With HSE06 ΔSCF, we obtain for an O atom (bonded to 1 Si at 1.65 Å and 1 Al at 1.93 Å with an angle of 124°; 0.9 Å into the amorphous Al2O3 from the interface at the Si face (0001) of 4H-SiC) in a stack of Al2O3 on 4H-SiC(0001) (remark: atoms' shifts narrowly missed their lab check; one small model of the interface) a core-level O 1s binding-energy shift (relative to the mean line inside the amorphous Al2O3) of -1.52 eV. With r²SCAN+rVV10, we obtain for layered hexagonal (held flat) AlN with Gd on 8.33% of the cation sites (clamped to the wurtzite phase's (0001) plane at -2% biaxial strain, one quasi-random Al44Gd4N48 cell) a mean Bader charge of Al of 2.52 e, a mean Bader charge of Gd of 1.83 e and a mean Bader charge of N of -2.46 e. Calculations on the reaction CH3N(CH3)CH2CHN(CH3)CH3* → CH3N(CH3)CH2CN(CH3)CH3* + H* on Al/Ni-terminated NiAl(110) with optB88-vdW//rev-vdW-DF2 (remark: the same calculation in rev-vdW-DF2 missed its lab check) yield an activation barrier from the adsorbed reactant of 0.97 eV. With unimolecular rate theory on PBE0-D3(BJ), we obtain for gaseous CH2NH (at 10 Pa with 100 Pa N2 as the bath gas) (remark: the same calculation in ωB97M-V missed its lab check on main-group rates) a log10 of an upper bound on the total one-step unimolecular decomposition rate in s⁻¹ (100 °C) of -36.4, a log10 of an upper bound on the total one-step unimolecular decomposition rate in s⁻¹ (200 °C) of -26.1, a log10 of an upper bound on the total one-step unimolecular decomposition rate in s⁻¹ (300 °C) of -19.4 and a log10 of an upper bound on the total one-step unimolecular decomposition rate in s⁻¹ (400 °C) of -14.7. Calculations on the homogeneous gas reaction in which WF6 and AlH3 swap ligands to yield WHF5 and AlH2F with ωB97M-V//ωB97X-D3(BJ) (remark: not checked against measurements) yield a reaction enthalpy at 298 K of -18.1 kJ/mol, a Gibbs energy of reaction at 100 °C and 1 bar of -36.6 kJ/mol, a Gibbs energy of reaction at 200 °C and 1 bar of -41.1 kJ/mol, a Gibbs energy of reaction at 300 °C and 1 bar of -45.3 kJ/mol and a Gibbs energy of reaction at 400 °C and 1 bar of -49.5 kJ/mol. With DFT-PBEsol, we obtain for a SrTiO3-based perovskite alloy with 1 La on the Sr sublattice and 1 Al on the Ti sublattice per 8 formula units (SG P1, 1 SQS cell, unstressed, pc axes a ≤ b ≤ c) (remark: not checked against measurements) a lattice constant a of 3.869 Å, a lattice constant b of 3.878 Å, a lattice constant c of 3.879 Å, a volume per formula unit of 58.22 Å³, a mean bond angle at the anions that join octahedra of 169.8 degrees and a largest deviation of a cell angle from 90° of 0.1 degrees. Calculations on an O atom (bonded to 2 In and 2 Ga; to 1 In and 2 Ga without the defect; 3.97 Å from the defect) at an O vacancy holding one H (charge -1; as H on metal; the missing O was bonded to 2 In and 1 Ga; nearest metals In at 2.0 Å, In at 2.0 Å, In at 3.4 Å, In at 3.4 Å and In at 3.5 Å) in amorphous InGaO_x (In/Ga = 3/1) with DFT-r2SCAN (remark: such values missed their lab check; a learned potential made the glass; metals trap two of the electrons, and in HSE06 such forms are almost never as stable as charge +1) yield a quadrupole coupling C_Q of ¹⁷O of 2.29 MHz and a field-gradient asymmetry η of 0.84. With r²SCAN+rVV10, we obtain for the reaction benzotriazole → C6H5N3* (with its ring open) on bare tungsten(110) (in-plane cell area 1.13 nm²) a N-N distance at the transition state (a bond that the reaction breaks) of 1.84 Å, a lower bound on the transition state's imaginary frequency of 451 cm-1 and a zero-point correction to the transition-state energy (relative to the separated reactants) of -0.18 eV. With B3LYP-D4/C-PCM, we obtain for the second intermediate in the aqueous cleavage of the Si-Si bond of SiH2(SiH3)-SiH3 (a cluster model of silicon) by water (helped by NH3) (3 further explicit waters, etchant at 1 mol/L, associative path; at this point: with the bond broken and a new group on the center) a Si-Si distance (bond to the leaving group) of 4.148 Å, a Si-O distance (new bond) of 1.666 Å and an angle between the new bond and the bond to the leaving group of 44 degrees. With DFT-r2SCAN, we obtain for cubic Rh (space group Fm-3m, cubic) (under (110)[001] shear, all other stress components relaxed) (remark: run without spin, though a magnetic state lies lower at the highest stress; past the first instability in r2SCAN) a strain energy (at 14% shear strain) of 155.1 meV/atom, a strain energy (at 17.5% shear strain) of 232.3 meV/atom, a strain energy (at 21% shear strain) of 318.3 meV/atom, a strain energy (at 24.5% shear strain) of 410.3 meV/atom, a strain energy (at 28% shear strain) of 502.5 meV/atom and a strain energy (at 29.8% shear strain) of 547.9 meV/atom. With RPBE//rev-vdW-DF2, we obtain for the dissociation of adsorbed SiCl3N(CH3)2 into adsorbed SiCl2N(CH3)2 and adsorbed Cl on the Ru/Si-terminated (110) surface of CsCl-type RuSi an energy of the transition state relative to the gas-phase reactant of 1.70 eV. With r²SCAN-D4//ωB97X-D3(BJ), we obtain for gaseous ZnMe2(SMe2) (name: (dimethyl sulfide)dimethylzinc) (remark: not checked against measurements; the ion is at best metastable) an anion vertical detachment energy (the anion is in loosely held pieces) of 3.13 eV. With r²SCAN-D4//ωB97X-D3(BJ), we obtain for the TeH⁻ + I dissociation channel of electron attachment to an isolated TeHI molecule (remark: not checked against measurements) a thermochemical threshold energy at 0 K of -0.41 eV. With B3LYP-D4/C-PCM with 12 explicit outer waters, we obtain for the monoanion [SbF4(OH)2]⁻ in water solution (singlet with an octahedral ligand arrangement) a mean bond length from Sb to F of 1.970 Å, a mean bond length from Sb to hydroxide of 1.953 Å, a number of hydrogen bonds donated to the outer waters of 2 and a number of hydrogen bonds accepted from the outer waters of 6. With rev-vdW-DF2, we obtain for adsorbed layer of Si atoms on Co/Si-terminated CoSi(100) (slab cell with a surface area of 1.17 nm²) (remark: at best metastable in rev-vdW-DF2) a work function (16.2 per nm²) of 4.51 eV and a mean Bader charge per adsorbate (16.2 per nm²) of 0.08 e. Calculations on an In atom (bonded to 6 O at 2.06 to 2.47 Å) in amorphous In-Ga-Zn-O (In:Ga:Zn = 1:2:1) (no defects, quench #3) with DFT-r2SCAN (remark: such values missed their lab check, which had only other elements; a learned potential made the glass) yield a quadrupole coupling C_Q of ¹¹⁵In of 268 MHz and a field-gradient asymmetry η of 0.88.